## stannite Cu2CdSnS4 in I-42m
r2SCAN results
unit-cell edge length a: 5.585 Å
lattice parameter c: 10.88 Å
ρ: 4.759 g/cm^3
nearest-neighbor distance averaged over all atoms: 2.357 Å
experiment: a = 5.586 Å (tetragonal), density 4.766 g/cm³ (tetragonal, X-ray density)

## SnGe2O6 in C222
PBEsol0 results
calculated VBM–CBM gap: 4.96 eV

## Al6PAs5 in P3m1
PBEsol+D3(BJ) results
calculated Eg^dir: 1.917 eV

## SnCuAg2 in Pmm2, (001) in-plane biaxial strain of -2%
LDA results
remark: doubtful: the k-mesh, or the interpolation on it, may be too coarse
average DOS within approximately ±0.2 eV of the Fermi level: 0.304 states/eV per atom

## Sn2Ag3Ni3 in Pmm2, (010) in-plane biaxial strain of +1%
SevenNet-0 (machine-learned potential) results
elastic strain energy: 0.870 meV/atom
avg. in-plane stress (+ = tension): 0.878 GPa

## FeCo2Pd in P4mm, +1.2% biaxial strain in the (110) plane
PW91 results
total magnetic moment per atom: 1.66 Bohr magnetons per atom

## ordered Sn0.5Ge0.5O2 in P21/c, (001) in-plane biaxial strain of +1%
rigid-ion Morse (force field) results
elastic strain energy: 3.005 meV/atom
avg. in-plane stress (+ = tension): 4.447 GPa

## PbCaZrSnO6 in F-43m
PBE results
calculated VBM–CBM gap: 3.16 eV

## TaNbRu6 in P4/mmm
PW91 results
average DOS within approximately ±0.2 eV of the Fermi level: 1.163 states/eV per atom

## ScGa2AlN4 in Pm
HSE06 results
calculated VBM–CBM gap: 3.81 eV

## CoBiTe in P2/m, +2.4% uniaxial strain along [100], other dimensions held
PBE results
average DOS within approximately ±0.2 eV of the Fermi level: 0.585 states/eV per atom
elastic strain energy: 4.854 meV/atom
uniaxial normal stress (compression negative): 2.780 GPa

## Ni2GeSi in Pmn21
LDA results
volume: 12.2 Å³/atom